Simulation summary

Crystal; Space group; Method; Result
ZrRuSi; #189; MS-B86bl; DOS near E_F (about ±0.2 eV) 0.449 states/eV per atom
MgGa2O4; #64; LAK; computed smallest direct gap 2.852 eV
RbSrSb; P63/mmc; r²SCAN; "elastic stiffness constant C13 14.78 GPa; elastic stiffness constant C33 35.18 GPa; elastic stiffness constant C44 22.62 GPa; Poisson's ratio (Voigt–Reuss–Hill average) 0.216; longitudinal sound velocity v_l (polycrystalline) 3.364 km/s; v_t (polycrystal) 2.025 km/s"
KTmSe2; #166; SevenNet-l3i5 (machine-learned potential); "G_H 21.68 GPa; Young's modulus (Voigt–Reuss–Hill average) 54.53 GPa; elastic stiffness constant C11 73.73 GPa; elastic stiffness constant C12 21.68 GPa; elastic stiffness constant C13 21.88 GPa; elastic stiffness constant C33 60.35 GPa"
Ni3CdAl2; P4/mmm; PET-OMat-S (machine-learned potential); "elastic stiffness constant C44 83.19 GPa; Poisson's ratio (Voigt–Reuss–Hill average) 0.311; longitudinal sound velocity v_l (polycrystalline) 5.404 km/s; v_t (polycrystal) 2.831 km/s; Θ_D (elastic) 400.0 K"
Y2InGaAl3As7; #8; PBEsol; average electron effective mass 0.16 mₑ
MgZn2Bi2; #164; HSE12s; computed VBM–CBM gap 0.00 eV
Ti5Cu3Pt2; #156; EAM (force field); K_0 123 GPa